Computed values

rev-vdW-DF2 with HSE06 band edges gives substitutional La on the Cd site in wurtzite cadmium selenide (each chemical potential set to the energy per atom of the pure element) (remark: not checked against measurements) a formation energy for EF in the middle of the band gap of -2.70 eV and a lowest-formation-energy charge state at midgap of 1 e.
rev-vdW-DF2 with HSE06 band edges gives substitutional S on the Sb site in zinc-blende gallium antimonide (F-43m, No. 216) (each chemical potential set to the energy per atom of the pure element) (remark: an unsure finite-size correction; not checked against measurements) a formation energy for EF in the middle of the band gap of -0.18 eV and a lowest-formation-energy charge state at midgap of 1 e.
HSE06 predicts that substitutional As on the Nb site in B-niobium pentoxide (each chemical potential set to the energy per atom of the pure element) (remark: a hybrid suits this metal reservoir poorly; not checked against measurements) has a formation energy for EF in the middle of the band gap of 6.57 eV, a lowest-formation-energy charge state at midgap of 0.00 e, a defect formation energy at the valence band maximum (q = +4) of 1.89 eV, a defect formation energy at the valence band maximum (q = 0) of 6.57 eV and a defect formation energy at the valence band maximum (q = -2) of 12.52 eV.
rev-vdW-DF2 with HSE06 band edges gives F on O's site in hexagonal La2O3 (P-3m1) (on the 1a site with 6 La + 6 O neighbours at a mean 2.94 Å, with the pure elements as reservoirs) (remark: a lower state may be missing; not checked against measurements) a formation energy for EF in the middle of the band gap of -1.20 eV and a lowest-formation-energy charge state at midgap of 1 e.
HSE06 gives substitutional Nb on the Ga site in zinc-blende gallium arsenide (F-43m, No. 216) (each chemical potential set to the energy per atom of the pure element) (remark: a hybrid suits this metal reservoir poorly; not checked against measurements) a formation energy for EF in the middle of the band gap of 1.76 eV, a lowest-formation-energy charge state at midgap of 0.00 e, a defect formation energy at the valence band maximum (q = +1) of 1.49 eV and a defect formation energy at the valence band maximum (q = 0) of 1.76 eV.
r²SCAN+rVV10 with HSE06 band edges gives substitutional Cr on the Sb site in rhombohedral antimony telluride (R-3m, No. 166) (each chemical potential set to the energy per atom of the pure element) (remark: an unsure finite-size correction; not checked against measurements) a formation energy for EF in the middle of the band gap of -0.53 eV and a lowest-formation-energy charge state at midgap of 0.00 e.
HSE06 predicts that substitutional Sr on the Ga site in ZnInGaO4 (indium gallium zinc oxide) (R3m, No. 160) (each chemical potential set to the energy per atom of the pure element) (remark: not checked against measurements) has a formation energy for EF in the middle of the band gap of 1.41 eV, a lowest-formation-energy charge state at midgap of -1 e, a defect formation energy at the valence band maximum (q = 0) of 2.19 eV and a defect formation energy at the valence band maximum (q = -1) of 2.93 eV.
rev-vdW-DF2 with HSE06 band edges gives interstitial Ag in bixbyite In2O3 (Ia-3) (with the pure elements as reservoirs) (remark: a lower state may be missing; not checked against measurements) a formation energy for EF in the middle of the band gap of 2.26 eV and a lowest-formation-energy charge state at midgap of 1 e.
HSE06 gives substitutional P on the Te site in hexagonal molybdenum ditelluride (each chemical potential set to the energy per atom of the pure element) (remark: not checked against measurements) a formation energy for EF in the middle of the band gap of 0.45 eV, a lowest-formation-energy charge state at midgap of -1 e, a defect formation energy at the valence band maximum (q = 0) of 0.62 eV and a defect formation energy at the valence band maximum (q = -1) of 1.06 eV.
HSE06 gives H in an interstitial position in YAl3N4 (Cm, No. 8) (ordered compound, μi set to the pure elements) (remark: a lower state may be missing; not checked against measurements) a formation energy for EF in the middle of the band gap of -0.67 eV, a lowest-formation-energy charge state at midgap of 1 e, a defect formation energy at the valence band maximum (q = +1) of -2.54 eV and a defect formation energy at the valence band maximum (q = -1) of 3.48 eV.
HSE06 predicts that substitutional Li on the Al site in wurtzite aluminum nitride (each chemical potential set to the energy per atom of the pure element) (remark: not checked against measurements) has a formation energy for EF in the middle of the band gap of 3.85 eV, a lowest-formation-energy charge state at midgap of -2 e, a defect formation energy at the valence band maximum (q = +4) of 5.61 eV, a defect formation energy at the valence band maximum (q = 0) of 6.56 eV, a defect formation energy at the valence band maximum (q = -1) of 7.63 eV and a defect formation energy at the valence band maximum (q = -2) of 9.45 eV.
rev-vdW-DF2 with HSE06 band edges predicts that S on Ge's site in zinc-blende GeSi (F-43m) (with the pure elements as reservoirs) (remark: not checked against measurements) has a formation energy for EF in the middle of the band gap of 1.38 eV and a lowest-formation-energy charge state at midgap of 1 e.
HSE06 predicts that Mn on Ge's site in α-GeTe (R3m) (with the pure elements as reservoirs) (remark: a hybrid suits this metal reservoir poorly; not checked against measurements) has a formation energy for EF in the middle of the band gap of -1.55 eV, a lowest-formation-energy charge state at midgap of 0.00 e and a defect formation energy at the valence band maximum (q = 0) of -1.55 eV.
HSE06 gives Fe in an interstitial position in BN (boron nitride) (F-43m, No. 216) (each chemical potential set to the energy per atom of the pure element) (remark: a lower state may be missing; a hybrid suits this metal reservoir poorly; not checked against measurements) a formation energy for EF in the middle of the band gap of 12.80 eV, a lowest-formation-energy charge state at midgap of 1 e, a defect formation energy at the valence band maximum (q = +2) of 7.57 eV, a defect formation energy at the valence band maximum (q = +1) of 9.91 eV, a defect formation energy at the valence band maximum (q = 0) of 13.53 eV and a defect formation energy at the valence band maximum (q = -1) of 18.25 eV.
HSE06 predicts that B in an interstitial position in trigonal yttrium oxyfluoride (each chemical potential set to the energy per atom of the pure element) (remark: a lower state may be missing; not checked against measurements) has a formation energy for EF in the middle of the band gap of 1.53 eV, a lowest-formation-energy charge state at midgap of 3 e, a defect formation energy at the valence band maximum (q = +3) of -8.41 eV, a defect formation energy at the valence band maximum (q = +1) of 0.49 eV, a defect formation energy at the valence band maximum (q = 0) of 5.19 eV and a defect formation energy at the valence band maximum (q = -1) of 10.30 eV.
HSE06 gives Nb on Si's site in α-quartz SiO2 (P3221) (with the pure elements as reservoirs) (remark: a hybrid suits this metal reservoir poorly; not checked against measurements) a formation energy for EF in the middle of the band gap of 1.84 eV, a lowest-formation-energy charge state at midgap of 1 e, a defect formation energy at the valence band maximum (q = +1) of -2.07 eV, a defect formation energy at the valence band maximum (q = 0) of 2.64 eV and a defect formation energy at the valence band maximum (q = -2) of 16.31 eV.
r²SCAN+rVV10 with HSE06 band edges gives substitutional C on the Mo site in molybdenite (molybdenum disulfide) (P63/mmc, No. 194) (each chemical potential set to the energy per atom of the pure element) (remark: not checked against measurements) a formation energy for EF in the middle of the band gap of 7.72 eV and a lowest-formation-energy charge state at midgap of -1 e.
HSE06 predicts that substitutional Au on the Zr site in HfZrO4 (HZO) (P-1, No. 2) (ordered compound, μi set to the pure elements) (remark: a hybrid suits this metal reservoir poorly; not checked against measurements) has a formation energy for EF in the middle of the band gap of 11.75 eV, a lowest-formation-energy charge state at midgap of -1 e, a defect formation energy at the valence band maximum (q = +1) of 11.73 eV, a defect formation energy at the valence band maximum (q = -1) of 14.48 eV, a defect formation energy at the valence band maximum (q = -2) of 17.86 eV and a defect formation energy at the valence band maximum (q = -3) of 21.66 eV.
r²SCAN with HSE06 band edges gives Mo on In's site in InAl7N8 (Cm) (an ordered alloy, with the pure elements as reservoirs) (remark: not checked against measurements) a formation energy for EF in the middle of the band gap of 0.45 eV and a lowest-formation-energy charge state at midgap of 1 e.
r²SCAN with HSE06 band edges gives Zn in an interstitial position in CuAu-ordered GaAlAs2 (P-4m2, No. 115) (ordered compound, μi set to the pure elements) (remark: a lower state may be missing; not checked against measurements) a formation energy for EF in the middle of the band gap of 2.33 eV and a lowest-formation-energy charge state at midgap of 2 e.
HSE06 gives substitutional vanadium on the Al site in zinc-blende aluminum arsenide (each chemical potential set to the energy per atom of the pure element) (remark: a hybrid suits this metal reservoir poorly; not checked against measurements) a formation energy for EF in the middle of the band gap of 0.64 eV, a lowest-formation-energy charge state at midgap of 0.00 e, a defect formation energy at the valence band maximum (q = 0) of 0.64 eV and a defect formation energy at the valence band maximum (q = -1) of 2.29 eV.
r²SCAN with HSE06 band edges gives substitutional Ir on the Si site in Si2ON2 (disilicon dinitride oxide) (Cmc21, No. 36) (each chemical potential set to the energy per atom of the pure element) (remark: not converged with the cell's size; not checked against measurements) a formation energy for EF in the middle of the band gap of 8.54 eV and a lowest-formation-energy charge state at midgap of 0.00 e.
HSE06 predicts that Au in an interstitial position in rock-salt magnesium oxide (each chemical potential set to the energy per atom of the pure element) (remark: a lower state may be missing; not checked against measurements) has a formation energy for EF in the middle of the band gap of 10.67 eV, a lowest-formation-energy charge state at midgap of 1 e, a defect formation energy at the valence band maximum (q = +3) of 5.54 eV, a defect formation energy at the valence band maximum (q = +2) of 6.46 eV, a defect formation energy at the valence band maximum (q = +1) of 7.41 eV and a defect formation energy at the valence band maximum (q = 0) of 12.63 eV.
HSE06 predicts that substitutional W on the Sn site in alpha-tin monoxide (P4/nmm, No. 129) (each chemical potential set to the energy per atom of the pure element) (remark: an unsure finite-size correction; a hybrid suits this metal reservoir poorly; not checked against measurements) has a formation energy for EF in the middle of the band gap of 2.27 eV, a lowest-formation-energy charge state at midgap of 2 e and a defect formation energy at the valence band maximum (q = +2) of 1.93 eV.
r²SCAN+rVV10 with HSE06 band edges gives substitutional Co on the W site in 2H-tungsten disulfide (each chemical potential set to the energy per atom of the pure element) (remark: not checked against measurements) a formation energy for EF in the middle of the band gap of 3.93 eV and a lowest-formation-energy charge state at midgap of -1 e.
r²SCAN with HSE06 band edges predicts that interstitial W in B4C (Cm) (in the growth that favours it most, with chemical potentials relative to the elements of -0.78 eV for W) (remark: a lower state may be missing; not checked against measurements) has a formation energy for EF in the middle of the band gap of 8.73 eV.
r²SCAN with HSE06 band edges predicts that substitutional Rh on the Al site in α-alumina (each chemical potential set to the energy per atom of the pure element) (remark: not checked against measurements) has a formation energy for EF in the middle of the band gap of 6.64 eV and a lowest-formation-energy charge state at midgap of 0.00 e.
r²SCAN+rVV10 with HSE06 band edges predicts that substitutional Nb on the W site in 2H-tungsten diselenide (each chemical potential set to the energy per atom of the pure element) (remark: not checked against measurements) has a formation energy for EF in the middle of the band gap of -1.59 eV and a lowest-formation-energy charge state at midgap of -1 e.
rev-vdW-DF2 with HSE06 band edges gives substitutional Ba on the Sn site in cassiterite (tin dioxide) (each chemical potential set to the energy per atom of the pure element) (remark: not checked against measurements) a formation energy for EF in the middle of the band gap of 4.48 eV and a lowest-formation-energy charge state at midgap of -1 e.
rev-vdW-DF2 with HSE06 band edges gives a Mo substitutional in diamond (carbon) (each chemical potential set to the energy per atom of the pure element) (remark: not converged with the cell's size; not checked against measurements) a formation energy for EF in the middle of the band gap of 12.43 eV and a lowest-formation-energy charge state at midgap of 0.00 e.
rev-vdW-DF2 with HSE06 band edges predicts that substitutional Pd on the In site in zinc-blende indium arsenide (F-43m, No. 216) (each chemical potential set to the energy per atom of the pure element) (remark: a lower state may be missing; not checked against measurements) has a formation energy for EF in the middle of the band gap of 1.37 eV and a lowest-formation-energy charge state at midgap of 0.00 e.
rev-vdW-DF2 with HSE06 band edges predicts that substitutional Mn on the Si site in α-silicon nitride (Wyckoff 6c, CN = 4 (N), d_avg = 1.74 Å, μi = μi(elemental phase)) (remark: not checked against measurements) has a formation energy for EF in the middle of the band gap of 3.24 eV and a lowest-formation-energy charge state at midgap of -1 e.